{"compound": "As2O5", "space_group": "P41212", "method": "r2SCAN", "me* (∥ ab) [m0]": 0.42, "me*[001] [m0]": 0.38}
{"compound": "C₁₈H₂₈CuN₆O₁₀", "space_group": "P-1", "method": "r2SCAN+rVV10", "effective mass of electrons at an angle of 21° to the normal of the (100) plane [m0]": 4.9, "electron effective mass me* (16° off the b-axis) [m0]": 19}
{"compound": "Ba2MnNbO6", "space_group": "C2/c", "method": "r2SCAN+U", "electron effective mass along [10−1] [m0]": 0.37, "effective mass of electrons along the crystallographic b axis [m0]": 5.6, "electron effective mass along [101] [m0]": 5.8}
{"compound": "CaPu₂Br₆ (calcium plutonium bromide)", "space_group": "C2/m", "method": "r2SCAN+rVV10", "electron effective mass along a direction 6° from [001] [m0]": 0.41, "effective mass of electrons along the crystallographic b axis [m0]": 0.56, "effective mass of electrons at an angle of 6° to the normal of the (100) plane [m0]": 2.5}
{"compound": "RbClO4", "space_group": "Pnma", "method": "r2SCAN", "me*[001] [m0]": 0.57, "effective mass of electrons along the crystallographic b axis [m0]": 0.57, "electron effective mass along the a axis [m0]": 0.59}
{"compound": "CsCuBrF₂", "space_group": "Cmcm", "method": "r2SCAN", "electron effective mass along the a axis [m0]": 1.5, "me*[001] [m0]": 4.2}
{"compound": "FeAm₃O₆ (iron americium oxide)", "space_group": "Cmc2₁", "method": "r2SCAN+U", "me*[001] [m0]": 5.0, "electron effective mass along the a axis [m0]": 17}
{"compound": "marcasite-type RuAs2", "space_group": "Pnnm", "method": "r2SCAN", "electron effective mass along the a axis [m0]": 0.52, "me*[001] [m0]": 0.68, "effective mass of electrons along the crystallographic b axis [m0]": 2.0}
{"compound": "Y₂TeO₆", "space_group": "P2₁/c", "method": "r2SCAN", "effective mass of electrons along the crystallographic b axis [m0]": 0.68, "effective mass of electrons at an angle of 4° to the normal of the (100) plane [m0]": 0.85, "electron effective mass along a direction 4° from [001] [m0]": 0.96}
{"compound": "CoSc₆Br₁₀ (cobalt scandium bromide)", "space_group": "P-1", "method": "r2SCAN+rVV10", "me* at 3° from a [m0]": 24}
{"compound": "MgGa₂Br₈ (magnesium gallium bromide)", "space_group": "C2/m", "method": "r2SCAN+rVV10", "electron effective mass along the a axis [m0]": 0.37, "effective mass of electrons along the crystallographic b axis [m0]": 0.50, "effective mass of electrons along the ab-plane normal [m0]": 0.89}
{"compound": "C16H12MnN8", "space_group": "C2/c", "method": "r2SCAN+rVV10", "effective mass of electrons along the crystallographic b axis [m0]": 3.4, "me* at 6° from the ab-plane normal [m0]": 13}